Task: estimate the SevenNet-l3i5 (machine-learned potential) result for TaIr (P4/mmm) (remark: without LO-TO splitting).
Answer: highest phonon wavenumber at q = 0 (without LO–TO splitting) 147 1/cm

Q: What does M05 give for rock-salt NaBr (Fm-3m)?
A: The calculated energy band gap is 6.79 eV.
Experimentally, it has a band gap of 7.5 eV (rock-salt, approximate).